Simulation summary

Calculations on the initial uptake of tetrakis(dimethylamido)zirconium after the inhibitor (dimethylamino)trimethylsilane (100 Pa; a full layer wherever it stays) on bare Cu(111) versus hydroxylated monoclinic ZrO2(-111), with 4.5 bridging OH per nm² (precursor at 10 Pa) with transition-state theory on rev-vdW-DF2//r2SCAN+rVV10 (no better than guessing on published processes) (remark: this method missed its lab check on sticking probabilities; first steps on ideal surfaces, not a film's selectivity; this approach missed its lab check on selectivity) yield a log10 of the uptake rate ratio of Cu(111) to ZrO₂ at 150 °C of 50.2.